| crystal | symmetry | system | theory | remark | vacancy trapping energy of interstitial nitrogen neglecting zero-point energy (positive when trapping is favorable) [eV] | Eb(N–vacancy) for interstitial N (positive = bound, incl. r²SCAN ZPE) [eV] |
|---|---|---|---|---|---|---|
| WC | P-6m2 | N trapped at a vacancy of W, N next to 5 W and 1 C, host C displaced off the lattice sites | PBEsol on rescaled r2SCAN geometries | not checked against measurements | 4.61 | 4.67 |